Simulation summary

According to r²SCAN+rVV10, the Y$_{6}$Bi$_{5}$Se (010) surface (C2/m, No. 12) (terminated by Y$_{2}$Bi$_{2}$ over Y$_{2}$BiSe) has a work function φ of 3.9 eV.